Calculated properties

| Compound | Symmetry | Case | Theory | Remark | Surface energy [J/m2] |
|---|---|---|---|---|---|
| WMo2 (10-10) | P-3m1 | 7.7 Å thick film | DFT (r2SCAN) | doubtful: it includes the strain energy of another functional's geometry | 3.37 |